[r2SCAN+rVV10] monoclinic La6AsP2Se3 [C2/m]: spectral reflectance R(λ) at 450 nm = 28 %, spectral reflectance R(λ) at 550 nm = 23 %, spectral reflectance R(λ) at 633 nm = 15 %, spectral reflectance R(λ) at 650 nm = 13 %
[r2SCAN+rVV10] orthorhombic AuLa2Se [Cmcm]: spectral reflectance R(λ) at 450 nm = 26 %, spectral reflectance R(λ) at 550 nm = 39 %, spectral reflectance R(λ) at 633 nm = 51 %, spectral reflectance R(λ) at 650 nm = 55 %
[r²SCAN] Hf2Ni2Cu2InAl [P-4m2]: spectral reflectance R(λ) at 450 nm = 38 %, spectral reflectance R(λ) at 550 nm = 39 %, spectral reflectance R(λ) at 633 nm = 48 %, spectral reflectance R(λ) at 650 nm = 49 %
[r²SCAN] cubic GaCa3N [Pm-3m]: spectral reflectance R(λ) at 450 nm = 15 %, spectral reflectance R(λ) at 550 nm = 24 %, spectral reflectance R(λ) at 633 nm = 26 %, spectral reflectance R(λ) at 650 nm = 26 %
[r²SCAN] CsEuF3 [Pm-3m]: spectral reflectance R(λ) at 450 nm = 3 %, spectral reflectance R(λ) at 550 nm = 8 %, spectral reflectance R(λ) at 633 nm = 11 %, spectral reflectance R(λ) at 650 nm = 10 %
[r²SCAN] orthorhombic Fe5Sc2C4 [Fmmm]: spectral reflectance R(λ) at 450 nm = 49 %, spectral reflectance R(λ) at 550 nm = 50 %, spectral reflectance R(λ) at 633 nm = 52 %, spectral reflectance R(λ) at 650 nm = 52 %
[r²SCAN] orthorhombic Zn5Au2Ca [Immm]: spectral reflectance R(λ) at 450 nm = 73 %, spectral reflectance R(λ) at 550 nm = 73 %, spectral reflectance R(λ) at 633 nm = 73 %, spectral reflectance R(λ) at 650 nm = 74 %
[r²SCAN] tetragonal Cr3V5 [P4/mmm]: spectral reflectance R(λ) at 450 nm = 56 %, spectral reflectance R(λ) at 550 nm = 58 %, spectral reflectance R(λ) at 633 nm = 56 %, spectral reflectance R(λ) at 650 nm = 56 %
[r2SCAN+rVV10] orthorhombic ZnY3Te2 [Immm]: spectral reflectance R(λ) at 450 nm = 30 %, spectral reflectance R(λ) at 550 nm = 35 %, spectral reflectance R(λ) at 633 nm = 39 %, spectral reflectance R(λ) at 650 nm = 40 %
[r²SCAN] tetragonal AlCu2GeS4 [I-42m]: spectral reflectance R(λ) at 450 nm = 20 %, spectral reflectance R(λ) at 550 nm = 28 %, spectral reflectance R(λ) at 633 nm = 21 %, spectral reflectance R(λ) at 650 nm = 22 %
[r²SCAN] Sc4SiPTe2 [P2/m]: spectral reflectance R(λ) at 450 nm = 36 %, spectral reflectance R(λ) at 550 nm = 37 %, spectral reflectance R(λ) at 633 nm = 42 %, spectral reflectance R(λ) at 650 nm = 42 %
[r²SCAN] tetragonal Al3PdSc4 [P4/mmm]: spectral reflectance R(λ) at 450 nm = 51 %, spectral reflectance R(λ) at 550 nm = 57 %, spectral reflectance R(λ) at 633 nm = 60 %, spectral reflectance R(λ) at 650 nm = 60 %
[r²SCAN] TiCuSiAs [P4/nmm]: spectral reflectance R(λ) at 450 nm = 47 %, spectral reflectance R(λ) at 550 nm = 48 %, spectral reflectance R(λ) at 633 nm = 49 %, spectral reflectance R(λ) at 650 nm = 49 %
[r²SCAN] monoclinic Ni5Ba2Ge4 [C2/m]: spectral reflectance R(λ) at 450 nm = 37 %, spectral reflectance R(λ) at 550 nm = 47 %, spectral reflectance R(λ) at 633 nm = 50 %, spectral reflectance R(λ) at 650 nm = 51 %
[r²SCAN] orthorhombic Ir3Rh2Y2B4 [Fmmm]: spectral reflectance R(λ) at 450 nm = 43 %, spectral reflectance R(λ) at 550 nm = 52 %, spectral reflectance R(λ) at 633 nm = 54 %, spectral reflectance R(λ) at 650 nm = 54 %
[r²SCAN] tetragonal Sn3AsP2 [I4/mmm]: spectral reflectance R(λ) at 450 nm = 71 %, spectral reflectance R(λ) at 550 nm = 70 %, spectral reflectance R(λ) at 633 nm = 64 %, spectral reflectance R(λ) at 650 nm = 63 %
[r²SCAN] Au2Zn [Cmcm]: spectral reflectance R(λ) at 450 nm = 60 %, spectral reflectance R(λ) at 550 nm = 69 %, spectral reflectance R(λ) at 633 nm = 80 %, spectral reflectance R(λ) at 650 nm = 82 %
[r2SCAN+rVV10] monoclinic Y4SiSbSe2 [P2/m]: spectral reflectance R(λ) at 450 nm = 33 %, spectral reflectance R(λ) at 550 nm = 34 %, spectral reflectance R(λ) at 633 nm = 36 %, spectral reflectance R(λ) at 650 nm = 36 %
[r²SCAN] Y2WRu5B2 [P4/mbm]: spectral reflectance R(λ) at 450 nm = 55 %, spectral reflectance R(λ) at 550 nm = 55 %, spectral reflectance R(λ) at 633 nm = 53 %, spectral reflectance R(λ) at 650 nm = 53 %
[r²SCAN] tetragonal Sc6C2Sb3 [I4/mmm]: spectral reflectance R(λ) at 450 nm = 42 %, spectral reflectance R(λ) at 550 nm = 39 %, spectral reflectance R(λ) at 633 nm = 40 %, spectral reflectance R(λ) at 650 nm = 39 %
[r²SCAN] tetragonal InZn2Rh [I-4m2]: spectral reflectance R(λ) at 450 nm = 48 %, spectral reflectance R(λ) at 550 nm = 47 %, spectral reflectance R(λ) at 633 nm = 47 %, spectral reflectance R(λ) at 650 nm = 47 %
[r²SCAN] Nb2Ga3 [Fdd2]: spectral reflectance R(λ) at 450 nm = 46 %, spectral reflectance R(λ) at 550 nm = 48 %, spectral reflectance R(λ) at 633 nm = 49 %, spectral reflectance R(λ) at 650 nm = 49 %
[r²SCAN] V3Mn2Ru [P4/mmm]: spectral reflectance R(λ) at 450 nm = 51 %, spectral reflectance R(λ) at 550 nm = 53 %, spectral reflectance R(λ) at 633 nm = 55 %, spectral reflectance R(λ) at 650 nm = 55 %
[r²SCAN] trigonal Ti2ZrC3 [P-3m1]: spectral reflectance R(λ) at 450 nm = 43 %, spectral reflectance R(λ) at 550 nm = 45 %, spectral reflectance R(λ) at 633 nm = 46 %, spectral reflectance R(λ) at 650 nm = 47 %